First-principles data

a free-standing (101) film of 6 cation layers cut from tetragonal (P42/nmc) Hf0.5Zr0.5O2, indexed on a 3.6 × 3.6 × 5.2 Å cell, Hf and Zr in alternate planes, 1×2 cell, bare, doped with 2 Y for Hf and 1 O vacancy per 90 Å² cell, dopants in the outermost cation layer at the face with the lower vacuum level before doping
functional: PBEsol on r2SCAN+rVV10 geometries
remark: the same calculation in r2SCAN+rVV10 missed its lab check; the doped film is only metastable
E_seg(Y) relative to the slab's central layers (negative means segregation is preferred): -0.738 eV per Y